Simulation summary

Calculations on MgGeN2 (P3m1) (+1.6% uniaxial strain along [0001]) with r2SCAN+D3(BJ) yield a strain energy per atom of 2.465 meV atom⁻¹ and a longitudinal stress in uniaxial tension (+) or compression (−) of 4.320 GPa.
With GGA-PBEsol, we obtain for monoclinic Ge2SiN4 (Cc, #9) (under biaxial strain of +3% in the (100) plane) an average in-plane stress (σxx + σyy)/2 (tensile > 0) of 11.77 GPa.
With GFN1-xTB (tight binding), we obtain for rhombohedral ordered AlP0.5As0.5 (R3m, #160) (external pressure of 1 GPa) a volume of 21.2 Å³ per atom.
With GFN1-xTB (tight binding), we obtain for monoclinic ordered Ge0.125Si0.875C (Pm, #6) (cell parameters taken from SnSi7C8) a computed band gap Eg of 2.34 eV.
Calculations on rhombohedral ordered Mg0.2Cd0.2Zn0.6Se (R3m, #160) with RPBE yield a computed band gap Eg of 1.40 eV.
Calculations on Pb2CGe (P3m1) with PET-OMat-S (machine-learned potential) (remark: without LO-TO splitting) yield a top zone-centre optical mode of 426 cm⁻¹.
With PET-OMAD-S (machine-learned potential), we obtain for tetragonal Ga4PN2Sb (I-42m, #121) an incompressibility of 98 GPa.
With WC, we obtain for GeSi5C6 (P31m) a volume of 10.7 Å³ per atom.
Calculations on wurtzite AlP (under uniaxial strain of +1% in the [1-100] direction) with BLYP (remark: without LO-TO splitting) yield a top zone-centre optical mode of 410 cm⁻¹.
With GGA-PBEsol, we obtain for hexagonal CuIn2GeO6 (P-6m2, #187) (under biaxial strain of -1.2% in the (0001) plane) a magnetization M of 0.11 μB/atom.
Calculations on orthorhombic Pt3Pd5 (Cmm2, #35) with GGA-PBEsol yield a longest center-to-vertex distance in the Pd coordination polyhedron of 2.760 Å.
Calculations on orthorhombic Na3Ca2VO6 (Fddd, #70) with PBE+U yield a volume of 12.5 Å³ per atom.
With GGA-PBE, we obtain for orthorhombic YNiGaAl2 (Pnma, #62) a maximum local spin moment of 0.000 μB.
Calculations on tetragonal LaMnZn2 (P4/mmm, #123) with PET-OMat-S (machine-learned potential) yield an elastic constant C44 of 39.09 GPa and a Poisson's ratio (Voigt–Reuss–Hill average) of 0.296.
Calculations on Ga4AsSb3 (P-43m) with GGA-PBE (remark: without LO-TO splitting) yield a top zone-centre optical mode of 226 cm⁻¹.
With AM05, we obtain for monoclinic W3Ag (P2/m, #10) (under biaxial strain of +3% in the (010) plane) a volume of 16.4 Å³ per atom.